At the PBE level, LaZn2 intermetallic (Imma, no. 74) shows a shear modulus of 18.7 GPa and a Young's modulus of 50 GPa.
According to r2SCAN+rVV10, KNiAsO4 (R-3) has a shear modulus of 31 GPa and a Young's modulus of 81 GPa.
At the r2SCAN+rVV10 level, Re3O5Cl8 (C2, no. 5) shows a shear modulus of 17 GPa and a Young's modulus of 43 GPa.
According to r2SCAN, BaCo2Zn2B (barium cobalt zinc boride) (P4/mmm, no. 123) has a shear modulus of 56 GPa and a Young's modulus of 136 GPa.
At the r2SCAN level, Ti2CuBe3 intermetallic (R-3m, no. 166) shows a shear modulus of 99 GPa and a Young's modulus of 239 GPa.
According to r2SCAN, La2Ir2Pt2P3 (I-4m2) has a shear modulus of 77 GPa and a Young's modulus of 199 GPa.
According to r2SCAN, CoRuAl2 intermetallic (Fm-3m, no. 225) has a shear modulus of 128.7 GPa and a Young's modulus of 320 GPa.
At the PBE level, Li7NS2 (P-3m1, no. 164) shows a shear modulus of 22 GPa and a Young's modulus of 56 GPa.